AgCuPbTe3 (space group P1) was studied in HSE06 (remark: doubtful: it includes the strain energy of another functional's geometry), where its mixing energy relative to Cu2PbTe3 and Ag2PbTe3 in the Imm2 structure equals -1.007 meV per atom.